First-principles data

According to transition-state theory on RPBE//r2SCAN+rVV10, the etch step (*O)SiF3 + COF2(g) → *OCOF + SiF4(g) (COF2 breaking the last Si-O back bond; once the site has reacted with 1 HF) on (0001) face of alpha-quartz SiO2 bearing 9.7 fluorine atoms per square nanometer (1.44 nm² cell) (remark: r2SCAN+rVV10 missed its lab check on barriers) has a log₁₀[r(1 Torr, 25 °C)/s⁻¹] for reaction from the gas phase (r per free site) of -65.3, a log₁₀[r(1 Torr, 250 °C)/s⁻¹] for reaction from the gas phase (r per free site) of -37.7 and a log₁₀[r(1 Torr, 600 °C)/s⁻¹] for reaction from the gas phase (r per free site) of -22.8.
At the transition-state theory on RPBE//r2SCAN+rVV10 level, the etch step (*Si)3SiF + CF2(g) → (*Si)2SiF-CF2-*Si (CF2 inserting into the Si-Si back bond) on (111) surface of silicon with one F atop every top-layer Si atom (1.15 nm² cell) (remark: r2SCAN+rVV10 missed its lab check on barriers) shows a log10 of the rate of passing over the activation barrier in s⁻¹ per available site, gas reactant at 1 Torr, 25 °C of -11.1, a log10 of the rate of passing over the activation barrier in s⁻¹ per available site, gas reactant at 1 Torr, 250 °C of -5.9 and a log10 of the rate of passing over the activation barrier in s⁻¹ per available site, gas reactant at 1 Torr, 600 °C of -2.9.
According to transition-state theory on ωB97M-V//r2SCAN+rVV10 with a CCSD(T) cluster correction, the reaction Si3H8(g) + H* → SiH3* + Si2H6(g) (exchange with a surface group; the molecule's Si atom gives one of its own H atoms to the leaving group, and takes the surface's) at a surface Ge atom on Ge(001)-(2×1)-H surface (2.56 nm² cell) (remark: not checked against measurements; a higher saddle may lie on the way) has a log10 of the gas-surface reaction rate in s⁻¹ per free site at a reactant gas pressure of 1 Torr and 300 °C of -11.9, a log10 of the gas-surface reaction rate in s⁻¹ per free site at a reactant gas pressure of 1 Torr and 400 °C of -9.9, a log10 of the gas-surface reaction rate in s⁻¹ per free site at a reactant gas pressure of 1 Torr and 500 °C of -8.5, a log10 k_ads→TS (k in s⁻¹) at 300 °C of -4.8, a log10 k_ads→TS (k in s⁻¹) at 400 °C of -2.2 and a log10 k_ads→TS (k in s⁻¹) at 500 °C of -0.2.